When the reaction Ru(C2H5)Cp(CO)2(g) + 2 CH3CH2OH(g) → Ru(s) + 2 CH3CHO(g) + 7/2 C2H4(g) + 2 CO(g) is calculated with r2SCAN+rVV10//rev-vdW-DF2 (remark: this method missed its lab check, putting depositions too far uphill), the ΔE_rxn (electronic) is 4.81 eV, the free energy change of the reaction at 200 °C, 1 bar of each gas is 0.92 eV, the free energy change of the reaction at 300 °C, 1 bar of each gas is 0.21 eV and the free energy change of the reaction at 400 °C, 1 bar of each gas is -0.50 eV.

We ran r2SCAN+rVV10//rev-vdW-DF2 on the reaction Rh(Me-amd)(CO)2(g) → Rh(s) + CH3NC(CH3)NCH2(g) + 2 CO(g) + 1/2 H2(g) (Me-amd: N,N'-dimethylacetamidinate) (remark: this method missed its lab check, putting depositions too far uphill) and found that its ΔE_rxn (electronic) is 2.68 eV, its free energy change of the reaction at 200 °C, 1 bar of each gas is 0.76 eV, its free energy change of the reaction at 300 °C, 1 bar of each gas is 0.41 eV and its free energy change of the reaction at 400 °C, 1 bar of each gas is 0.07 eV.

We ran optB88-vdW//rev-vdW-DF2 on the reaction Ru(tmm)(CO)3(g) + 4 SiHCl3(g) → RuSi(s) + 3 SiCl4(g) + 2 C2H2(g) + 3 CO(g) + 3 H2(g) (tmm: trimethylenemethane) (remark: this method missed its lab check, putting depositions too far uphill) and found that its ΔE_rxn (electronic) is 5.88 eV, its free energy change of the reaction at 200 °C, 1 bar of each gas is 1.52 eV, its free energy change of the reaction at 300 °C, 1 bar of each gas is 0.73 eV and its free energy change of the reaction at 400 °C, 1 bar of each gas is -0.05 eV.

We ran RPBE//rev-vdW-DF2 on the reaction NbCp(CO)4(g) + 2 SiHCl3(g) + 17/6 H2(g) → NbSi2(s) + 5/3 CH3CCH(g) + 4 CO(g) + 6 HCl(g) (remark: this method missed its lab check, putting depositions too far uphill) and found that its ΔE_rxn (electronic) is 7.92 eV, its free energy change of the reaction at 200 °C, 1 bar of each gas is 3.45 eV, its free energy change of the reaction at 300 °C, 1 bar of each gas is 2.56 eV and its free energy change of the reaction at 400 °C, 1 bar of each gas is 1.69 eV.

When the reaction MoH2(EtCp)2(g) + 7 HCHO(g) → Mo(s) + 7 C2H2(g) + 7 CO(g) + 10 H2(g) is calculated with r2SCAN+rVV10//rev-vdW-DF2 (remark: this method missed its lab check, putting depositions too far uphill), the ΔE_rxn (electronic) is 21.90 eV, the free energy change of the reaction at 200 °C, 1 bar of each gas is 8.64 eV, the free energy change of the reaction at 300 °C, 1 bar of each gas is 6.36 eV and the free energy change of the reaction at 400 °C, 1 bar of each gas is 4.06 eV.

When the reaction 3 Rh(acac)(CO)2(g) + 2 Si2H6(g) → Rh3Si4(s) + 3 CH3CCH(g) + 3 CH2CO(g) + 6 CO(g) + 9/2 H2(g) + 3 H2O(g) (acac: acetylacetonate) is calculated with optB88-vdW//rev-vdW-DF2 (remark: this method missed its lab check, putting depositions too far uphill), the ΔE_rxn (electronic) is 8.10 eV, the free energy change of the reaction at 200 °C, 1 bar of each gas is -2.66 eV, the free energy change of the reaction at 300 °C, 1 bar of each gas is -4.70 eV and the free energy change of the reaction at 400 °C, 1 bar of each gas is -6.73 eV.

We ran rev-vdW-DF2 on the reaction TaBr5(g) + 9 SiH3Cl(g) → TaSi2(s) + 5/2 SiBr2(g) + 9/2 SiCl2(g) + 27/2 H2(g) (remark: this method missed its lab check, putting depositions too far uphill) and found that its ΔE_rxn (electronic) is 7.49 eV, its free energy change of the reaction at 200 °C, 1 bar of each gas is 0.53 eV, its free energy change of the reaction at 300 °C, 1 bar of each gas is -0.76 eV and its free energy change of the reaction at 400 °C, 1 bar of each gas is -2.07 eV.

We ran rev-vdW-DF2 on the reaction Ir(cod)Cp(g) + 5/4 CH3CH2OH(g) → Ir(s) + 13/8 cod(g) + 5/4 CH3CHO(g) (cod: 1,5-cyclooctadiene) (remark: this method missed its lab check, putting depositions too far uphill) and found that its ΔE_rxn (electronic) is 0.07 eV, its free energy change of the reaction at 200 °C, 1 bar of each gas is -0.62 eV, its free energy change of the reaction at 300 °C, 1 bar of each gas is -0.75 eV and its free energy change of the reaction at 400 °C, 1 bar of each gas is -0.88 eV.